Computed values

Calculations on the (111) surface plane of orthorhombic CuY2Si3 [Fmmm] with RPBE (remark: on (111), next to Si and Y, at a higher saddle than the lowest, with the bond at 1.50 Å) yield a transition-state energy for splitting N2 in RPBE of 1.419 eV.
Calculations on the (112) surface plane of tetragonal Ga3CuTm [I4mm] with RPBE (remark: on the Ga side of (112), next to Ga and Tm, at a higher saddle than the lowest, with the bond at 1.36 Å) yield a transition-state energy for splitting N2 in RPBE of 2.141 eV.